First-principles data

DFT (r2SCAN) predicts that the (211) face of Mn-Ir compound MnIr₇ in Fm-3m, no. 225 has a specific surface energy of 2.9 J/m^2. r2SCAN+rVV10 predicts that the (130) surface of AgCdGaTe3 in C2221 has a specific surface energy of 0.4 J/m^2. r2SCAN+rVV10 predicts that the (100) face of Ra₃Sn₂S₇ (radium tin sulfide) in P2₁/c, no. 14 has a specific surface energy of 0.5 J/m^2. DFT (r2SCAN) gives the (100) face of Sc₂Ti₃Ge₄ (scandium titanium germanide) in Pnma, no. 62 a specific surface energy of 1.7 J/m^2. r2SCAN+rVV10 predicts that the (101) surface of Ag2HgGeTe4 in I-42m (remark: perhaps lowered by a distortion) has a specific surface energy of 0.4 J/m^2. DFT (r2SCAN) gives the (001) face of Ba₂Y₂O₅ (barium yttrium oxide) in C2/m, no. 12 a specific surface energy of 0.7 J/m^2. DFT (r2SCAN) gives the (105) surface of ErFe2Si2 in I4/mmm a specific surface energy of 1.9 J/m^2. DFT (PBEsol) predicts that the (2-1-11) face of Hf₆CN₂ in P-31m, no. 162 has a specific surface energy of 1.9 J/m^2. DFT (r2SCAN) gives the (010) surface of SrZrO3 in Pnma a specific surface energy of 1.2 J/m^2. r2SCAN+rVV10 predicts that the (001) face of Y₂Hf₂N₃ (yttrium hafnium nitride) in C2/m, no. 12 has a specific surface energy of 2.0 J/m^2. DFT (r2SCAN) gives the (105) face of Ca-Zr-Ir compound CaZr₂Ir₂ in I4/mmm, no. 139 a specific surface energy of 1.5 J/m^2. DFT (r2SCAN) predicts that the (210) face of Zr-Rh compound ZrRh in Pm-3m, no. 221 has a specific surface energy of 1.8 J/m^2. r2SCAN+rVV10 gives the (010) face of Ag₂CdGeTe₃Se in P1, no. 1 a specific surface energy of 0.4 J/m^2. r2SCAN+rVV10 predicts that the (11-20) face of V-Zn compound VZn₆ in R-3, no. 148 has a specific surface energy of 1.2 J/m^2. DFT (r2SCAN) gives the (130) face of Lu₁₅InO₁₆Se₈ in Cm, no. 8 a specific surface energy of 0.9 J/m^2. DFT (r2SCAN) gives the (103) surface of Ta3Os2 in I4/mmm a specific surface energy of 2.6 J/m^2.